Simulation summary

r2SCAN run on zirconium tin phosphide Zr5SnP2 in I4/mcm, #140 finished: average Zr Bader charge = 1.13 e, average Sn Bader charge = -1.91 e, average P Bader charge = -1.86 e
r2SCAN run on Er-Ni-Al compound ErNi3Al9 in R32, #155 finished: average Er Bader charge = 1.40 e, average Ni Bader charge = -3.86 e, average Al Bader charge = 1.19 e
r2SCAN run on V-Mo-Sn compound V2MoSn in P4/mmm, #123 finished: average V Bader charge = 0.59 e, average Mo Bader charge = -0.51 e, average Sn Bader charge = -0.66 e
r2SCAN+rVV10 run on barium bismuth sulfide BaBiS3 in P212121, #19 finished: average Ba Bader charge = 1.49 e, average Bi Bader charge = 1.29 e, average S Bader charge = -0.93 e
r2SCAN+U run on CuNi9O10 in P-1 finished: average Cu Bader charge = 1.17 e, average Ni Bader charge = 1.29 e, average O Bader charge = -1.28 e
r2SCAN run on RbNa3(NO3)4 in R32, #155 finished: average Rb Bader charge = 0.90 e, average Na Bader charge = 0.91 e, average N Bader charge = 0.91 e, average O Bader charge = -0.60 e
r2SCAN run on potassium cobalt platinum sulfide K2CoPt2S4 in C2/m, #12 finished: average K Bader charge = 0.84 e, average Co Bader charge = 0.67 e, average Pt Bader charge = 0.08 e, average S Bader charge = -0.63 e
r2SCAN+rVV10 run on rubidium palladium tungsten sulfide Rb2PdWS4 in Fddd, #70 finished: average Rb Bader charge = 0.84 e, average Pd Bader charge = 0.03 e, average W Bader charge = 1.67 e, average S Bader charge = -0.84 e
r2SCAN run on barium platinum tin arsenide Ba2Pt6SnAs in C2/m, #12 finished: average Ba Bader charge = 1.39 e, average Pt Bader charge = -0.61 e, average Sn Bader charge = 0.72 e, average As Bader charge = 0.13 e
r2SCAN run on zinc iridium selenide ZnIr2Se4 in Fd-3m, #227 finished: average Zn Bader charge = 0.77 e, average Ir Bader charge = 0.31 e, average Se Bader charge = -0.35 e
r2SCAN run on lanthanum iron silicide LaFe4Si4 in I4/m, #87 finished: average La Bader charge = 1.50 e, average Fe Bader charge = -0.13 e, average Si Bader charge = -0.25 e
r2SCAN run on barium nickel gold phosphide BaNiAuP in P4/nmm, #129 finished: average Ba Bader charge = 1.27 e, average Ni Bader charge = 0.11 e, average Au Bader charge = -0.47 e, average P Bader charge = -0.90 e
r2SCAN run on lanthanum copper germanide La4CuGe3 in Pmm2, #25 finished: average La Bader charge = 1.24 e, average Cu Bader charge = -0.98 e, average Ge Bader charge = -1.32 e
r2SCAN+U run on lithium molybdenum oxide LiMoO2 in R-3m, #166 finished: average Li Bader charge = 0.91 e, average Mo Bader charge = 1.84 e, average O Bader charge = -1.38 e
r2SCAN run on Y3CuGa12 in P4/mmm finished: average Y Bader charge = 1.50 e, average Cu Bader charge = -0.10 e, average Ga Bader charge = -0.37 e
r2SCAN run on Y-Pt-Zn-Al compound YPt2ZnAl in I-4m2, #119 finished: average Y Bader charge = 1.87 e, average Pt Bader charge = -2.05 e, average Zn Bader charge = 0.30 e, average Al Bader charge = 1.93 e
r2SCAN run on Sc8As4Se3 in C2/m, #12 finished: average Sc Bader charge = 1.52 e, average As Bader charge = -1.87 e, average Se Bader charge = -1.56 e
r2SCAN+rVV10 run on Sr-Rh-Zn compound Sr8RhZn2 in C2/m, #12 finished: average Sr Bader charge = 0.74 e, average Rh Bader charge = -2.54 e, average Zn Bader charge = -1.69 e
r2SCAN+rVV10 run on strontium gallium phosphide Sr3GaP3 in Cmce, #64 finished: average Sr Bader charge = 1.44 e, average Ga Bader charge = 0.66 e, average P Bader charge = -1.66 e
r2SCAN run on V5NiPd4 in P4/mmm finished: average V Bader charge = 0.93 e, average Ni Bader charge = -0.92 e, average Pd Bader charge = -0.93 e
r2SCAN run on Y-Ni-Zn compound Y3Ni4Zn2 in Amm2, #38 finished: average Y Bader charge = 1.57 e, average Ni Bader charge = -1.00 e, average Zn Bader charge = -0.35 e
r2SCAN run on AcSb5O12 in R-3m finished: average Ac Bader charge = 2.38 e, average Sb Bader charge = 2.68 e, average O Bader charge = -1.31 e
r2SCAN run on La2TiCuAs2O2 in P-4m2, #115 finished: average La Bader charge = 2.01 e, average Ti Bader charge = 1.39 e, average Cu Bader charge = -0.03 e, average As Bader charge = -1.34 e, average O Bader charge = -1.35 e
r2SCAN run on Pt3BiSbSe2 in C2/m, #12 finished: average Pt Bader charge = -0.38 e, average Bi Bader charge = 0.76 e, average Sb Bader charge = 0.81 e, average Se Bader charge = -0.22 e
r2SCAN+rVV10 run on C14H10CuN4O6S2 in P-1, #2 finished: average Cu Bader charge = 1.26 e, average C Bader charge = 0.27 e, average O Bader charge = -1.23 e, average N Bader charge = -0.57 e, average H Bader charge = 0.31 e, average S Bader charge = 0.74 e
r2SCAN run on TaCo3 in I4/mmm finished: average Ta Bader charge = 1.22 e, average Co Bader charge = -0.41 e
r2SCAN+rVV10 run on C18H32CdN6O6S2 in P-1, #2 finished: average N Bader charge = -1.14 e, average H Bader charge = 0.16 e, average Cd Bader charge = 1.20 e, average C Bader charge = 0.11 e, average O Bader charge = -1.41 e, average S Bader charge = 3.41 e
r2SCAN run on Cs2LaGdO4 in P-3m1 finished: average Cs Bader charge = 0.78 e, average La Bader charge = 2.04 e, average Gd Bader charge = 2.11 e, average O Bader charge = -1.43 e
r2SCAN run on nickel gallium boride Ni6Ga2B in Fm-3m, #225 finished: average Ni Bader charge = -0.13 e, average Ga Bader charge = 0.48 e, average B Bader charge = -0.17 e
r2SCAN run on TiPt6Sb in P4/mmm finished: average Ti Bader charge = 1.71 e, average Pt Bader charge = -0.44 e, average Sb Bader charge = 0.92 e
r2SCAN run on epsilon-silver vanadium oxide finished: average Ag Bader charge = 0.83 e, average V Bader charge = 2.31 e, average O Bader charge = -0.99 e
r2SCAN run on Ca-Y-Rh compound CaY5Rh6 in Immm, #71 finished: average Ca Bader charge = 1.28 e, average Y Bader charge = 1.61 e, average Rh Bader charge = -1.55 e